{"formula": "TiV2MoO6", "sg": "R3, No. 146", "xc": "HSE06", "remark": "doubtful", "largest atomic spin magnetic moment [μB]": 2.286}
{"formula": "Sn4Se5Te3", "sg": "P3m1", "xc": "rVV10", "frequency of the lowest Γ-point optical mode (negative values denote imaginary frequencies) [cm-1]": -78.10}